Simulation summary

- NbHfCN (P4/mmm): DFT-LDA (remark: without LO-TO splitting) highest zone-center phonon 608 cm⁻¹
- Be2SSe (P-4m2), ε_biax = -1% in the (100) plane: GGA-PBEsol (remark: without LO-TO splitting) highest zone-center phonon 641 cm⁻¹
- Zn2Hg3Te5 (I-4m2): DFT-LDA (remark: without LO-TO splitting) highest zone-center phonon 188 cm⁻¹
- TiHf3C2N2 (P4mm): MACE-MPA-0 (machine-learned potential) (remark: without LO-TO splitting) highest zone-center phonon 585 cm⁻¹
- YSc2In3Te6 (C2/m): SevenNet-0 (machine-learned potential) (remark: without LO-TO splitting) highest zone-center phonon 178 cm⁻¹
- Hg4SSeTe2 (I-42m), uniaxial [110] strain of -2.4%: GGA-PBEsol (remark: without LO-TO splitting) highest zone-center phonon 239 cm⁻¹
- SiSn (Cm), at 3 GPa: GGA-PBEsol (remark: without LO-TO splitting) highest zone-center phonon 476 cm⁻¹
- hcp cobalt, uniaxial [1-100] strain of +1%: PET-OMat-S (machine-learned potential) (remark: without LO-TO splitting) highest zone-center phonon 264 cm⁻¹
- Ga2In3P2Sb3 (C2), ε_biax = +1.6% in the (010) plane: GGA-PBEsol (remark: without LO-TO splitting) highest zone-center phonon 323 cm⁻¹
- Ga5As3Sb2 (I-4m2): GGA-PBEsol (remark: without LO-TO splitting) highest zone-center phonon 255 cm⁻¹
- Ga2AlNAs2 (Imm2): GGA-PBEsol (remark: without LO-TO splitting) highest zone-center phonon 486 cm⁻¹
- Al2In2PAs3 (P-4m2), ε_biax = +2% in the (110) plane: HSE12 (remark: without LO-TO splitting) highest zone-center phonon 378 cm⁻¹
- NaAgCdSiTe4 (I-4): r²SCAN (remark: without LO-TO splitting) highest zone-center phonon 348 cm⁻¹
- Zn4SSe2Te (I-42m): DFT-LDA (remark: without LO-TO splitting) highest zone-center phonon 312 cm⁻¹
- phi-In2Ag, (110) plane strained biaxially by -4.5%, remaining dimensions unchanged: GGA-PBEsol (remark: without LO-TO splitting) highest zone-center phonon 226 cm⁻¹
- FeB-type MnB (Pnma), +1% biaxial strain in the (100) plane: r²SCAN (remark: without LO-TO splitting) highest zone-center phonon 753 cm⁻¹